Calculated properties

amorphous HfO2 with 6.7 OH per nm², ZrCl4 adsorbed on a full inhibitor layer of aniline (bound by aniline + OH* → C6H6N* + H2O; 4.2 per nm²), less one molecule per cell,, 1.19 nm² cell by transition-state theory on ωB97M-V//r²SCAN+rVV10 (remark: not checked against measurements; one patch of a glass that a learned potential made; with estimated vibrations) → molecular desorption activation energy from the local Arrhenius slope at 250 °C 2.06 eV, common logarithm of k_des in s⁻¹ for the molecularly adsorbed species leaving intact at 150 °C -6.4, common logarithm of k_des in s⁻¹ for the molecularly adsorbed species leaving intact at 250 °C -1.7, common logarithm of k_des in s⁻¹ for the molecularly adsorbed species leaving intact at 350 °C 1.5